GGA-PBEsol gives K<sub>4</sub>TiVF<sub>10</sub> [#12] an average K-site bond length (6 nearest neighbors) of 2.631 Å.

PET-OMat-S (machine-learned potential) predicts that BaCuAg2In [I4mm] (-1.5% uniaxial strain along [001]) has a volume of 25 A^3/atom.

r²SCAN predicts that In<sub>4</sub>N<sub>2</sub>AsSb [#115] (+1.5% strain along [100], no Poisson relaxation) has a density of states within about 0.2 eV of the Fermi energy of 0.234 states/eV per atom, a strain energy per atom of 1.366 meV per atom and a uniaxial stress σ (positive in tension) of 1.506 GPa.

r²SCAN gives LaLiCdAs<sub>2</sub> [#156] (under biaxial strain of +1.5% in the (0001) plane, other dimensions fixed) a hole eff. mass (directional harmonic avg.) of 0.261 mₑ, a strain energy per atom of 4.676 meV per atom and an average in-plane normal stress (+ tensile, − compressive) of 2.011 GPa.

GGA-PBEsol gives HfTaV2O8 [C2/m] a formation enthalpy of -2.8 eV atom⁻¹.

rev-vdW-DF2 predicts that VPtSe3Te [Cm, no. 8] has a volume of 22 A^3/atom.

GGA-PBEsol gives InGaTe<sub>2</sub> [#140] a volume of 28 A^3/atom.

optB88-vdW predicts that Sc<sub>2</sub>Al [#194] ((10-10) biaxial strain, ε = +1%) has a density of states within about 0.2 eV of the Fermi energy of 1.382 states/eV per atom.

GW (G0W0 from HSE06) predicts that B<sub>4</sub>BiAsSb<sub>2</sub> [#38] (under biaxial strain of +1.6% in the (001) plane, other dimensions fixed) has a calculated minimum direct band gap of 1.024 eV and a median optical transition energy of 5.214 eV.

HISS gives SrLaVO<sub>4</sub> [#107] a max. atomic spin moment m<sub>s</sub> of 1.602 μ_B.

PET-OMAD-S (machine-learned potential) gives Ga<sub>5</sub>AlN<sub>2</sub>As<sub>4</sub> [#8] (ε_[001] = +3%, uniaxial) a volume of 18 A^3/atom.

SCAN+rVV10 predicts that fluorite CaF<sub>2</sub> ((110) biaxial strain, ε = -3%) has an average electron effective mass of 0.56 mₑ.

GGA-PBEsol predicts that YAlGeO<sub>5</sub> [#55] (under biaxial strain of +4.5% in the (010) plane, other dimensions fixed) has a strain energy per atom of 50.12 meV per atom and an average in-plane normal stress (+ tensile, − compressive) of 15.13 GPa.

HSE predicts that rock-salt InAs [Fm-3m] (at 1 GPa) has a density of states within about 0.2 eV of the Fermi energy of 0.453 states/eV per atom and an avg. Fermi velocity v<sub>F</sub> of 9.707 10⁵ m/s.

Stillinger-Weber (force field) predicts that Zn<sub>3</sub>Hg<sub>2</sub>Se<sub>5</sub> [#160] has a lowest optical phonon frequency at Γ (imaginary shown as negative) of 31.74 cm⁻¹.

HSE gives Ti2MoNi [P4/mmm] a density of states within about 0.2 eV of the Fermi energy of 0.666 states/eV per atom and an avg. Fermi velocity v<sub>F</sub> of 4.017 10⁵ m/s.